- amorphous Ta/Zr-doped La2O3 (14 cation % Ta and 8 cation % Zr): r2SCAN (remark: a learned potential made the glass) static dielectric constant 26.3
- amorphous germanium-tellurium-sulfur (18 at.% Ge, 52 at.% Te and 30 at.% S): r2SCAN (remark: a learned potential made the glass) static dielectric constant 17.4
- amorphous germanium-tellurium-selenium (9 at.% Ge, 41 at.% Te and 50 at.% Se): r2SCAN (remark: a learned potential made the glass) static dielectric constant 21.4
- a-Si-B-Zr-O (cation ratio Si:B:Zr = 59:34:7): r2SCAN (remark: a learned potential made the glass) static dielectric constant 4.44
- a-Ge2As3Te5: r2SCAN (remark: a learned potential made the glass) static dielectric constant 20.6
- amorphous silicon-carbon-oxygen-hydrogen (17 at.% Si, 27 at.% C, 6 at.% O and 50 at.% H, ρ = 2.084 g/cm³): r2SCAN (remark: a learned potential made the glass) static dielectric constant 5.35
- amorphous Si90B5Zr5 oxide: r2SCAN (remark: a learned potential made the glass) static dielectric constant 4.11
- a-B-Y-P-O (cation ratio B:Y:P = 68:17:15): r2SCAN (remark: a learned potential made the glass) static dielectric constant 6.06
- amorphous Si66Al24Ca10 oxide: r2SCAN (remark: a learned potential made the glass) static dielectric constant 5.51
- amorphous arsenic-antimony-selenium (27 at.% As, 20 at.% Sb and 53 at.% Se): r2SCAN (remark: a learned potential made the glass) static dielectric constant 18.0
- a-Si28.5Y7La5.8O23.5N35.2: r2SCAN (remark: a learned potential made the glass) static dielectric constant 13.4
- a-Si25.4Y7.5Al4.5O50.1N12.5: r2SCAN (remark: a learned potential made the glass) static dielectric constant 8.65
- amorphous As23Se77: r2SCAN (remark: a learned potential made the glass) static dielectric constant 8.90
- amorphous gallium-germanium-antimony-selenium (28 at.% Ga, 22 at.% Ge, 5 at.% Sb and 45 at.% Se): r2SCAN (remark: a learned potential made the glass) static dielectric constant 18.8
- a-B-Si-Li-O (cation ratio B:Si:Li = 42:33:25): r2SCAN (remark: a learned potential made the glass) static dielectric constant 4.98
- amorphous Si56Al29Y15 oxynitride with 18% N: r2SCAN (remark: a learned potential made the glass) static dielectric constant 7.89
- a-Hf24.4Y13.8Si2.4O29.7N29.7: r2SCAN (remark: a learned potential made the glass) static dielectric constant 22.3
- amorphous silicon-nitrogen-oxygen (53 at.% Si, 40 at.% N and 7 at.% O, ρ = 2.881 g/cm³): r2SCAN (remark: a learned potential made the glass) static dielectric constant 11.2
- amorphous La-doped HfO2 (14 cation % La): r2SCAN (remark: a learned potential made the glass) static dielectric constant 18.5
- a-Ta-Ti-Te-O (cation ratio Ta:Ti:Te = 50:30:20): r2SCAN (remark: a learned potential made the glass) static dielectric constant 19.3
- a-Si29.5Y12.7O17.3N40.5: r2SCAN (remark: a learned potential made the glass) static dielectric constant 12.7
- a-Si3N2OH4 (ρ = 2.362 g/cm³): r2SCAN (remark: a learned potential made the glass) static dielectric constant 6.28
- a-Ti-Hf-La-O (cation ratio Ti:Hf:La = 50:30:20): r2SCAN (remark: a learned potential made the glass) static dielectric constant 23.6
- amorphous Zn51Si30W19 oxide: r2SCAN (remark: a learned potential made the glass) static dielectric constant 8.83
- amorphous In/Si-doped ZnO (17 cation % In and 5 cation % Si): r2SCAN (remark: a learned potential made the glass) static dielectric constant 12.1
- amorphous As6Se58Te36: r2SCAN (remark: a learned potential made the glass) static dielectric constant 20.3
- amorphous germanium-tellurium-selenium (25 at.% Ge, 35 at.% Te and 40 at.% Se): r2SCAN (remark: a learned potential made the glass) static dielectric constant 12.9
- a-Si29B9.4Mg4.3O18.9N38.4: r2SCAN (remark: a learned potential made the glass) static dielectric constant 7.49
- amorphous Si75B15Al10 oxide: r2SCAN (remark: a learned potential made the glass) static dielectric constant 3.83
- amorphous germanium-antimony-selenium (21 at.% Ge, 25 at.% Sb and 54 at.% Se): r2SCAN (remark: a learned potential made the glass) static dielectric constant 20.9
- a-Si21.8Ca21O42.3N14.9: r2SCAN (remark: a learned potential made the glass) static dielectric constant 10.4
- amorphous arsenic-tellurium-selenium (5 at.% As, 25 at.% Te and 70 at.% Se): r2SCAN (remark: a learned potential made the glass) static dielectric constant 12.4